DFT results

DFT-r2SCAN predicts that Ho2Ti2O7 (Fd-3m) has a self-trapped hole (STH) binding energy of 0.41 eV and a self-trapped hole level depth of 1.58 eV. DFT-r2SCAN predicts that AlPO4-31 (R-3) has a self-trapped hole (STH) binding energy of 0.95 eV and a self-trapped hole level depth of 2.43 eV. r²SCAN+rVV10 gives orthorhombic Rb3Mg3CH3Br8 (Ama2) a self-trapped hole (STH) binding energy of 1.26 eV and a self-trapped hole level depth of 2.88 eV. DFT-r2SCAN predicts that wolframite-type ScTaO4 has a self-trapped hole (STH) binding energy of 0.60 eV and a self-trapped hole level depth of 1.76 eV. DFT-r2SCAN predicts that scheelite-type BaWO4 (I41/a) has a self-trapped hole (STH) binding energy of 0.60 eV and a self-trapped hole level depth of 2.39 eV. DFT-r2SCAN gives Mg2S2Cl3 (C2) a self-trapped hole (STH) binding energy of 1.02 eV and a self-trapped hole level depth of 1.64 eV. r²SCAN+rVV10 predicts that monoclinic GeAs2O5 (P21) has a self-trapped hole (STH) binding energy of 0.31 eV and a self-trapped hole level depth of 1.25 eV. DFT-r2SCAN gives SrO2 (I4/mmm) a self-trapped hole (STH) binding energy of 0.98 eV and a self-trapped hole level depth of 2.30 eV. DFT-r2SCAN predicts that 1:2 ordered perovskite Ba3ZnTa2O9 has a self-trapped hole (STH) binding energy of 0.55 eV and a self-trapped hole level depth of 1.79 eV. DFT-r2SCAN predicts that trigonal Sc4Al2O9 (P-3c1) has a self-trapped hole (STH) binding energy of 0.66 eV and a self-trapped hole level depth of 1.84 eV. DFT-r2SCAN gives monoclinic Li2ZnSiS4 (Pc) a self-trapped hole (STH) binding energy of 0.18 eV and a self-trapped hole level depth of 1.14 eV. r²SCAN+rVV10 gives CO2 (R-3m) a self-trapped hole (STH) binding energy of 0.19 eV and a self-trapped hole level depth of 1.01 eV.